DFT results

murdochite-type Cu6PbO8, element: Cu; PBEsol+U+V (U and V by linear response); band gap by PBEsol+U+V 0.86 eV
zinc-blende MgSe (space group F-43m), temperature: 300, mass of: Mg, mass: 79.0; Boltzmann equation in r2SCAN, with Mg's mass set to 79; mean lattice thermal conductivity at 300 K by the Boltzmann equation in r2SCAN, with one element's mass changed 16.58 W/(m K); lattice thermal conductivity in its best direction at 300 K by the Boltzmann equation in r2SCAN, with one element's mass changed 16.58 W/(m K); lattice thermal conductivity in its worst direction at 300 K by the Boltzmann equation in r2SCAN, with one element's mass changed 16.58 W/(m K); ratio of the best direction's lattice thermal conductivity to the worst's at 300 K by the Boltzmann equation in r2SCAN, with one element's mass changed 1.00; mean lattice thermal conductivity with one isotope of each element at 300 K by the Boltzmann equation in r2SCAN, with one element's mass changed 17.76 W/(m K); mean width of the phonons, as a share of their frequency, at 300 K by the Boltzmann equation in r2SCAN, with one element's mass changed 0.90 %
Cs4Cu6O5 (space group P63/m); r2SCAN+U; density 4.96 g/cm³; energy above competing phases 43 meV/atom
Ga8AuMg2 (space group #123), (103)-oriented surface; DFT-r2SCAN; surface energy 0.54 J/m²